Computed values

Q: What does r2SCAN molecular dynamics give for the recoil ejection of O from the surface of O/TiN(100) at a coverage of 16.8 atoms/nm² on the initially bare surface (O sitting 3.24 Å below the top atom, 2-fold coordinated to substrate Ti, one run after a 10.56 eV kick straight out along the normal, lateral cell area 0.71 nm², 0 K)?
A: The kinetic energy of the O along the normal (at 4.87 fs) is 9.20 eV, the kinetic energy of the O along the normal (at 10.35 fs) is 6.43 eV, the kinetic energy of the O along the normal (at 15.91 fs) is 4.14 eV, the kinetic energy of the O along the normal (at 24.33 fs) is 2.56 eV, the kinetic energy of the O along the normal (at 34.95 fs) is 1.62 eV and the kinetic energy of the O along the normal (at 47.65 fs) is 1.20 eV.